[r2SCAN+rVV10] initially bare NbN(100) after substitution of 1.3 N/nm² by O, 0.78 nm² cell (remark: a rebuilt layer, which a real surface needn't reach; from a provisional projection): initial mean ICOHP of intact Nb–N backbonds, surface Nb later bonded to 1 added O = -3.57 eV, mean ICOHP per intact Nb–N back bond in the modified surface, surface Nb carrying 1 added O = -3.59 eV
[r2SCAN+rVV10] originally bare GaN(101̄0) in which 2.0 N per nm² were replaced by 3 F apiece, 0.99 nm² cell (remark: from a provisional projection): initial mean ICOHP of intact Ga–N backbonds, surface Ga later bonded to 1 added F = -5.96 eV, mean ICOHP per intact Ga–N back bond in the modified surface, surface Ga carrying 1 added F = -5.74 eV
[r2SCAN+rVV10] I-covered ZrN(100) at a coverage of 2.4 I atoms/nm², starting from the clean surface, 0.84 nm² cell (remark: from a provisional projection): initial mean ICOHP of intact Zr–N backbonds, surface Zr later bonded to 1 added I = -3.69 eV, mean ICOHP per intact Zr–N back bond in the modified surface, surface Zr carrying 1 added I = -3.42 eV